Q: What does detailed balance with unit sticking on r2SCAN+rVV10//rev-vdW-DF2 give for Ni(tmeda)Cl2 adsorbed on Ni/Si-terminated NiSi(111) (tmeda: tetramethylethylenediamine) (remark: the same calculation in rev-vdW-DF2 missed its lab check on binding energies; may be bound too weakly, as this method favours another spin)?
A: The log10 of the desorption rate constant in s⁻¹ (200 °C) is -5.5, the log10 of the desorption rate constant in s⁻¹ (300 °C) is -1.7 and the log10 of the desorption rate constant in s⁻¹ (400 °C) is 1.0.

Q: What does detailed balance with unit sticking on RPBE//rev-vdW-DF2 give for NO on N-terminated ε-TaN(101̄1) (remark: the same calculation in rev-vdW-DF2 missed its lab check on binding energies)?
A: The log10 of the desorption rate constant in s⁻¹ (200 °C) is -20.6, the log10 of the desorption rate constant in s⁻¹ (300 °C) is -14.0 and the log10 of the desorption rate constant in s⁻¹ (400 °C) is -9.4.